Calculated properties

crystal  space group  system  functional  remark  result
bare Cu(100)  -  Br atom (bonded to 4 Cu of the surface) of reacted HBr (split into Br (on Cu) and H (on Cu)), coverage 0.99 per nm²  r2SCAN+rVV10  other products may be lower  Br–Cu(surf) bond length 2.57 Å; height above the topmost non-hydrogen atom of the adsorbate-free surface 1.9 Å
Nb$_4$N$_3$  I4/mmm  V solute, element-rich limits at μ$_i$ = μ$_i$(pure element) or where a vacancy formation energy reaches zero, other compounds neglected  optB86b-vdW on r2SCAN geometries  not checked against measurements  equilibrium E$_a$ for interstitial diffusion from the ground-state site, Nb-rich 7.34 eV; equilibrium E$_a$ for interstitial diffusion from the ground-state site, N-rich 9.35 eV